## Sr2FeCuO6 in Fm-3m, +1.2% uniaxial strain along [111]
PBEsol results
magnetic moment per atom: 0.35 μ_B/atom

## HgFeAl4Se8 in F-43m, +2.25% biaxial strain in the (001) plane
r²SCAN results
magnetic moment per atom: 0.29 μ_B/atom

## TiAgCoAl in No. 47, cell parameters taken from TiRhCoAl
LDA results
magnetic moment per atom: 0.00 μ_B/atom

## Mn₂PBr in No. 8, ε_[100] = -2%, uniaxial
r²SCAN results
magnetic moment per atom: 0.00 μ_B/atom

## La₂MnFeO₆ in No. 148, ε_[0001] = -1%, uniaxial
PBEsol results
remark: not the ground state
magnetic moment per atom: 0.10 μ_B/atom

## CuCo₂Ni in No. 25
PBE results
magnetic moment per atom: 0.98 μ_B/atom

## GdAu₃Al₇ in No. 167
r²SCAN results
magnetic moment per atom: 0.64 μ_B/atom

## CoPd in No. 187, cell parameters taken from CoCu
PBE results
magnetic moment per atom: 1.06 μ_B/atom
measured: unstrained CoPd (Fm-3m): saturation moment per atom = 1.16 μB (extrapolated to 0 K and infinite field, magnetic induction)